Computed values

* HfAl2 in P6/mmm: DFT-PBEsol θD from the mean sound velocity 385.9 K
* CdSn2ZnO4 in Pm: DFT-PBEsol θD from the mean sound velocity 288.2 K
* BaZnOTe in P63mc: DFT-PBEsol θD from the mean sound velocity 227.7 K
* CoPdSi2 in Pmc21: DFT-PBEsol θD from the mean sound velocity 476.6 K
* TiNbMoAl in P4mm: DFT-HSE06 θD from the mean sound velocity 461.5 K
* RbInS2 in R-3m: DFT-PBEsol θD from the mean sound velocity 264.2 K
* NbB in Pnma: DFT-r2SCAN θD from the mean sound velocity 769.3 K [lab value: NbB (Cmcm): Debye temperature = 566 K (calorimetric, traces of Nb3B2, low-temperature specific heat)]
* LiLuS2 in P-3m1: DFT-PBEsol θD from the mean sound velocity 307.4 K
* Na2HgGeTeSSe2 in P1: DFT-r2SCAN θD from the mean sound velocity 160.0 K
* La3As2Se in Immm: DFT-HSE06 θD from the mean sound velocity 287.8 K
* Sr2Pd3 in Immm: DFT-r2SCAN θD from the mean sound velocity 220.4 K
* ZrSc3Au4 in I4mm: MACE-MPA-0 (machine-learned potential) θD from the mean sound velocity 228.3 K
* CaSn3Se4 in Pm-3m: DFT-PBEsol θD from the mean sound velocity 252.1 K
* AlGeO3 in P-31m: DFT-PBEsol θD from the mean sound velocity 601.4 K
* K2InCl5 in C2: CAM-B3LYP+SOC θD from the mean sound velocity 129.6 K
* Na2MgZnAs2 in P-4m2: DFT-HSE06 θD from the mean sound velocity 288.7 K
* KRbAgRhF6 in F-43m: DFT-PBEsol θD from the mean sound velocity 226.1 K
* ordered GaAs0.5Sb0.5 in R-3m: DFT-PBEsol θD from the mean sound velocity 231.7 K
* In3AuO6 in P-1: MACE-MPA-0 (machine-learned potential) θD from the mean sound velocity 347.6 K
* CaC2-II in C2/c: DFT-PBEsol θD from the mean sound velocity 376.1 K
* CaMgLi in I4mm: DFT-HSE06 θD from the mean sound velocity 348.7 K
* ordered Mg0.5Hg0.5S in Pmc21: PET-OMAD-S (machine-learned potential) θD from the mean sound velocity 203.1 K
* Sc3GaSe4Te2 in C2: DFT-PBEsol θD from the mean sound velocity 219.9 K
* Na2In2OSe3 in C2: DFT-HSE06 θD from the mean sound velocity 179.8 K